First-principles data

According to r2SCAN+rVV10, the band of the rock of CH3 bonded to Si (the highest in wavenumber of 3 such; 2 modes per cell) at the reacting site after the step O-H* + SiMe3(OMe) → O-SiMe2(OMe)* + CH4 on amorphous SiO2 with 4.1 OH per nm² (1.5 nm² cell) (remark: such values missed their lab check in r2SCAN+rVV10; one small patch, and a learned potential made the glass; the product may have lower forms) has a harmonic wavenumber of the band's lowest mode of 853 cm-1 and a harmonic wavenumber of the band's highest mode of 867 cm-1. According to r2SCAN+rVV10, the band of the antisymmetric C-H stretch of CH3 bonded to In (4 modes per cell) at the reacting site after the step O-H* + InMe3 → O-InMe2* + CH4 on hydroxylated monoclinic HfO2(-111) slab carrying 2.3 bridging and 2.3 terminal OH groups per square nanometer (1.3 nm² supercell) (remark: such values missed their lab check in r2SCAN+rVV10; noisy force constants; the product may have lower forms) has a harmonic wavenumber of the band's lowest mode of 3087 cm-1, a harmonic wavenumber of the band's highest mode of 3130 cm-1, a harmonic wavenumber (as seen by a field normal to the surface) of 3100 cm-1 and a harmonic wavenumber (as seen by a field parallel to the surface) of 3115 cm-1. According to r2SCAN+rVV10, the band of the C-H stretch of CH bonded to two C and Ru (4 modes per cell) at the reacting site after the step N-H* + Ru(EtCp)(dmpd) → N-Ru(EtCp)* + Hdmpd (dmpd = 2,4-dimethylpentadienyl) on β-Si3N4(0001) with surface densities of 6.0 nm⁻² for NH2 and 6.0 nm⁻² for NH (1.5 nm² supercell) (remark: such values missed their lab check in r2SCAN+rVV10; the product may have lower forms) has a harmonic wavenumber of the band's lowest mode of 3182 cm-1 and a harmonic wavenumber of the band's highest mode of 3209 cm-1.